First-principles data

| Crystal | Case | Theory | Remark | Change in adsorption energy from the clean surface (positive if weaker) [eV] |
|---|---|---|---|---|
| MoO2Cl2 on the (321) surface of molybdenum precovered with 7.2 CH3 species per nm² | lateral cell area: 1.11 nm² | RPBE//rev-vdW-DF2 | the same calculation in rev-vdW-DF2 missed its lab check on clean surfaces; the layer rearranges into a higher form than its reference, and a lower one may exist; an adsorbed state may be short-lived; it may split as it lands; the search may have missed a lower arrangement of the layer | 3.21 |
| Ru(acac)2* on Ru(0001) with 15.7 Si* per nm² | 1.59 nm² cell, acac: acetylacetonate | r2SCAN+rVV10//rev-vdW-DF2 | the same calculation in rev-vdW-DF2 missed its lab check on clean surfaces; the search may have missed a lower arrangement of the layer; it binds differently on the clean surface | -0.05 |